First-principles data

| Compound | Case | Theory | Remark | A_iso(¹⁷⁷Hf) [MHz] | ¹⁷⁷Hf anisotropic hyperfine parameter b (A∥ = a + 2b) [MHz] |
|---|---|---|---|---|---|
| baddeleyite-type HfO2 | Y on the Hf site, charge +1, spin 1, about C1 symmetry, nucleus: Hf with 7 O at 2.04 to 2.18 Å, 3.82 Å from the atom with the most spin | r2SCAN on HSE06 geometries | a lower, rearranged state exists; the isotropic part lacks core polarization | -11.8 | 0.31 |